- La2Ir3NiP4 [P-4m2], neutral La vacancy, 40-atom cell: r²SCAN+rVV10 average DOS within approximately ±0.4 eV of the Fermi level 0.495 states/eV per atom
- tetragonal Y4ScAg5 [No. 123]: HSE average DOS within approximately ±0.2 eV of the Fermi level 0.520 states/eV per atom
- trigonal Hf2SnSSe5 [No. 156]: r²SCAN+D3(BJ) length of lattice vector a 3.754 angstrom, c 18.53 angstrom
- triclinic SrAg9Zn3 [No. 2], V_Ag× (12-fold site), relative to the pure elements, supercell of 26 atoms: GGA-PBEsol ΔEf 0.9 eV
- orthorhombic Y2HfO5 [No. 63], (001) face, 16.1 Å thick: PET-OMAD-S (machine-learned potential) surface energy 1.4 J/m²
- ScZrIn [P63/mmc], Pb substituting for In, 1 in 12: LDA (remark: doubtful: it includes the strain energy of another functional's geometry) ΔE_sub -0.2 eV
- tetragonal CaLa2Se4 [No. 122], Cl_Se, 1 out of 16: GGA-PBEsol ΔE_sub 0.2 eV
- Pd9Cu2Zn [P4/mmm], Al substituting for Zn, 1 in 4: r²SCAN length of lattice vector a 3.852 angstrom, c 11.53 angstrom, average distance from the dopant site to its 12 nearest neighbors 2.721 angstrom, change in average atomic volume 0.024 %